La2Pd3Ge (space group R-3m); the RPA on formation and cohesion (on r2SCAN's orbitals); ACFDT-RPA formation energy: -0.76 eV per atom
Pd4Al3Ge (space group R3); the RPA on formation and cohesion (on r2SCAN's orbitals); ACFDT-RPA formation energy: -0.80 eV per atom; atomisation energy per atom within the random phase approximation (RPA): 4.27 eV per atom
Al4Ge3 (space group Imm2); the RPA on formation and cohesion (on r2SCAN's orbitals); ACFDT-RPA formation energy: 0.03 eV per atom; atomisation energy per atom within the random phase approximation (RPA): 3.47 eV per atom
MgB7 (space group Imma); the RPA on formation and cohesion (on r2SCAN's orbitals); ACFDT-RPA formation energy: -0.16 eV per atom; atomisation energy per atom within the random phase approximation (RPA): 5.22 eV per atom
LiB2C5N (space group Pnma); the RPA on formation and cohesion (on r2SCAN's orbitals); ACFDT-RPA formation energy: -0.35 eV per atom; atomisation energy per atom within the random phase approximation (RPA): 6.23 eV per atom
NiAs-type NiTe (space group P63/mmc); the RPA on formation and cohesion (on r2SCAN's orbitals); ACFDT-RPA formation energy: -0.19 eV per atom; atomisation energy per atom within the random phase approximation (RPA): 3.42 eV per atom [measured: formation enthalpy -38 kJ/mol (298 K), cohesive energy 660 kJ/mol, or 3.42 eV per atom (heats of formation)]
Ta3Te (space group C2/m); the RPA on formation and cohesion (on r2SCAN's orbitals); ACFDT-RPA formation energy: -0.12 eV per atom; atomisation energy per atom within the random phase approximation (RPA): 6.72 eV per atom
alpha-BeSO4; the RPA on formation and cohesion (on r2SCAN's orbitals); ACFDT-RPA formation energy: -1.96 eV per atom; atomisation energy per atom within the random phase approximation (RPA): 4.59 eV per atom [measured: formation enthalpy -1205 kJ/mol (tetragonal)]
NbCoB (space group Pnma); the RPA on formation and cohesion (on r2SCAN's orbitals) (remark: from ferromagnetic hcp Co); ACFDT-RPA formation energy: -0.56 eV per atom
AlAsO4 (space group P3121); the RPA on formation and cohesion (on r2SCAN's orbitals) (remark: from grey As); ACFDT-RPA formation energy: -2.29 eV per atom [measured: formation enthalpy -1431.1 kJ/mol, or -2.4721 eV/atom (298.15 K)]
Y2Rh3AuHg2 (space group Pmmm); the RPA on formation and cohesion (on r2SCAN's orbitals); ACFDT-RPA formation energy: -0.60 eV per atom; atomisation energy per atom within the random phase approximation (RPA): 4.30 eV per atom
YHfPt6 (space group R-3m); the RPA on formation and cohesion (on r2SCAN's orbitals); ACFDT-RPA formation energy: -1.08 eV per atom; atomisation energy per atom within the random phase approximation (RPA): 6.59 eV per atom